First-principles data

Ga5AlSiAs5 (R3), near configuration by DFT-PBE => lattice constant a 6.955 Å, lattice constant c 40.41 Å, shortest Si–Si distance 4.015 Å
In2Ga2AlAs5 (Cm) by DFT-r2SCAN => lattice constant a 13.68 Å, unit-cell edge length b 4.125 Å, lattice constant c 10.14 Å
ordered Hf0.25Zr0.75N (Imm2) by DFT-r2SCAN => lattice constant a 3.176 Å, unit-cell edge length b 10.94 Å, lattice constant c 5.502 Å
Ti5Nb (P6/mmm) by DFT-r2SCAN => lattice constant a 4.614 Å, lattice constant c 5.617 Å
ordered Na1.5Li1.5Bi (P-6m2), zinc atom occupying a lithium lattice site (9-fold site), 11.1% Zn substitution by DFT-PBE => lattice constant a 5.227 Å, lattice constant c 9.255 Å, average nearest-neighbor distance at the 9-coordinate dopant site 2.961 Å, ΔV/V (per-atom volumes) 1.925 %
lithium nickelate (LiNiO2) (C2/m) by DFT-PBEsol => lattice constant a 5.092 Å, unit-cell edge length b 2.787 Å, lattice constant c 5.016 Å, D_calc 4.901 g/cm^3, average distance from each atom to its closest neighbor 1.943 Å, lattice parameter β (conventional cell) 111.7 degrees; vs expt.: LiNiO2 (R-3m): density 4.8 g/cm³
ordered AlP0.5As0.25Sb0.25 (R3m), germanium atom occupying a phosphorus lattice site (site 1 of 2), 1 of 8 replaced by DFT-r2SCAN => lattice constant a 4.015 Å, lattice constant c 40.03 Å, average nearest-neighbor distance at the 4-coordinate dopant site 2.417 Å, ΔV/V (per-atom volumes) 0.506 %
MgSnBi2 (R3m), gallium atom occupying a tin lattice site, 1 of 7 replaced by DFT-PBE => lattice constant a 4.797 Å, lattice constant c 23.00 Å, average nearest-neighbor distance at the 4-coordinate dopant site 2.860 Å, ΔV/V (per-atom volumes) -0.537 %